r²SCAN predicts that an O dangling bond (backed by one Si) with added CH3 near the interface of SiO2 on Si(001) (4.0 Å from interface 1 on the amorphous SiO2 side) (remark: one site in one model; shallow levels aren't counted; a lower structure may be missing) has a stable charge across the gap of Si of 0.00 e.